compound  symmetry  theory  result
ZrPd5Au6  Cmmm, No. 65  r2SCAN  number of electrons in occupied 4d states per Zr atom 2.8; normalized first moment of the occupied Zr 4d projected density of states about E_F -3.63 eV; number of electrons in occupied 4d states per Pd atom 9.4; normalized first moment of the occupied Pd 4d projected density of states about E_F -2.44 eV; number of electrons in occupied 5d states per Au atom 9.7; normalized first moment of the occupied Au 5d projected density of states about E_F -4.61 eV
Fe4GeO8  C2/m, No. 12  r2SCAN+U  hole effective mass at 8° from the c* axis 3.6 m_0; hole mass along the b-axis 4.5 m_0; hole effective mass at 8 degrees from the crystallographic a direction 29 m_0
LaAgMgTe3  P21/m  r2SCAN+rVV10  effective mass of electrons 0.39 m_0
C8H14N2O5  Cc, No. 9  r2SCAN+rVV10  calculated E_g (direct) 4.64 eV